DFT results

CaPt3B (#187), neutral Ca on the Pt site (Ca_Pt), 30-atom supercell by HSE06 => density of states within about 0.4 eV of the Fermi level 0.244 states/eV per atom
Ru3PtPd2Si3 (#6), Ag substitutional on Pt (Ag_Pt), site fraction 1/4 by PBEsol => density of states within about 0.4 eV of the Fermi level 0.706 states/eV per atom
ScHfN2 (#123), Sn substitutional on Hf (Sn_Hf), site fraction 1/8 by PBEsol => density of states within about 0.4 eV of the Fermi level 0.253 states/eV per atom
Ca2PtAu (#225), neutral Au on the Pt site (Au_Pt), 32-atom supercell by HSE12s => density of states within about 0.4 eV of the Fermi level 0.404 states/eV per atom
Ti3CuGa3 (C2/m) by vdW-DF3-opt1 => density of states within about 0.4 eV of the Fermi level 0.751 states/eV per atom
Ti2NbAl5 (#139), In substitutional on Al (In_Al) (next to 8 Al and 4 Nb), site fraction 1/25 by HSE06 => density of states within about 0.4 eV of the Fermi level 0.417 states/eV per atom
Mg7Sc7P2Se12 (#1), far configuration by mBEEF => density of states within about 0.4 eV of the Fermi level 0.482 states/eV per atom
Heusler Co2MnGa (Fm-3m), Zn substituting for Mn, 1 in 8 by PBEsol => density of states within about 0.4 eV of the Fermi level 0.773 states/eV per atom, spin polarisation near the Fermi level 46.60 %, net spin moment of the cell 28.05 μB, largest spin moment on one atom 2.691 μB
Ru2IrCuAl4 (#123) by r2SCAN => density of states within about 0.4 eV of the Fermi level 0.298 states/eV per atom
NbIr7 (#225) by r2SCAN+SOC => density of states within about 0.4 eV of the Fermi level 0.723 states/eV per atom
rutile IrO2 by WC => density of states within about 0.4 eV of the Fermi level 0.465 states/eV per atom
TaCoNiSi3 (R3m), In substituting for Si (next to 3 Co and 1 Ni), 1 in 12 by HISS+SOC => density of states within about 0.4 eV of the Fermi level 0.131 states/eV per atom
Cr (Pm-3n) by revTPSS => density of states within about 0.4 eV of the Fermi level 0.800 states/eV per atom
TiNbMo6 (#123), neutral Ti monovacancy (V_Ti), 32-atom supercell by HSE06 => density of states within about 0.4 eV of the Fermi level 0.589 states/eV per atom
Nb6CP2 (#12) by r2SCAN => density of states within about 0.4 eV of the Fermi level 0.434 states/eV per atom
TiMo5IrAg (#25), Au substitutional on Ag (Au_Ag), site fraction 1/4 by vdW-DF-cx => density of states within about 0.4 eV of the Fermi level 0.995 states/eV per atom
Sc4S (R-3m) by HSE06 => density of states within about 0.4 eV of the Fermi level 0.962 states/eV per atom
V2MoFe (#51) by PBEsol+SOC => density of states within about 0.4 eV of the Fermi level 0.933 states/eV per atom, largest spin moment on one atom 0.929 μB, largest orbital moment on one atom, in size 0.024 μB
Fe2Au4Pd3 (#12) by r2SCAN => density of states within about 0.4 eV of the Fermi level 0.591 states/eV per atom, spin polarisation near the Fermi level -51.93 %, largest spin moment on one atom 3.499 μB
Ba2Au3Ga4Ge (P-4m2), neutral Ge-on-Au antisite (4-fold site), 30-atom cell by TASK => density of states within about 0.4 eV of the Fermi level 0.395 states/eV per atom
LaTeO (#64) by SCAN+rVV10 => density of states within about 0.4 eV of the Fermi level 0.179 states/eV per atom
MnFeSi2 (Fm-3m), Re substituting for Mn, 1 in 8 by optB86b-vdW => density of states within about 0.4 eV of the Fermi level 0.722 states/eV per atom
Fe6CoPt (#139), Ga substitutional on Pt (Ga_Pt), site fraction 1/4 by r2SCAN => density of states within about 0.4 eV of the Fermi level 0.432 states/eV per atom, spin polarisation near the Fermi level -38.33 %, net spin moment of the cell 75.93 μB, largest spin moment on one atom 3.034 μB
Mo12PtAg2Al (P2/m), neutral Mo vacancy (next to 2 Ag, 1 Al, 10 Mo and 1 Pt), 32-atom cell by r2SCAN => density of states within about 0.4 eV of the Fermi level 0.766 states/eV per atom
La2Pt3AgSn4 (#115), Ge substitutional on Sn (Ge_Sn) (site 2 of 3), site fraction 1/16 by r2SCAN+SOC => density of states within about 0.4 eV of the Fermi level 0.429 states/eV per atom
Pd4In3 (#148), Zn substitutional on In (Zn_In), site fraction 1/12 by r2SCAN => density of states within about 0.4 eV of the Fermi level 0.364 states/eV per atom
Fe5Co3B4 (#8), Mn substitutional on Fe (Mn_Fe) (site 4 of 5), site fraction 1/15 by HISS => density of states within about 0.4 eV of the Fermi level 0.201 states/eV per atom, spin polarisation near the Fermi level 13.90 %, net spin moment of the cell 55.73 μB, largest spin moment on one atom 3.423 μB
Li2SrAg2P2 (#166), S substitutional on P (S_P), site fraction 1/8 by r2SCAN => density of states within about 0.4 eV of the Fermi level 0.137 states/eV per atom
Zr3Co2Zn (#123), neutral Co on the Zr site (Co_Zr) (next to 8 Co and 6 Zr), 24-atom supercell by r2SCAN+rVV10 (remark: doubtful: the cells may be in different spin or electronic states, so their differences needn't come from the stated change) => density of states within about 0.4 eV of the Fermi level 0.618 states/eV per atom, net spin moment of the cell 10.47 μB
CaPd3Si2 (#44) by PBEsol => density of states within about 0.4 eV of the Fermi level 0.369 states/eV per atom
Ir7Al (#225), neutral Al monovacancy (V_Al), 32-atom supercell by rev-vdW-DF2 (remark: doubtful) => density of states within about 0.4 eV of the Fermi level 0.826 states/eV per atom
CaSc2Pd2 (#127), neutral Pd self-interstitial (Pd_i), 30-atom supercell by HSE06 => density of states within about 0.4 eV of the Fermi level 0.576 states/eV per atom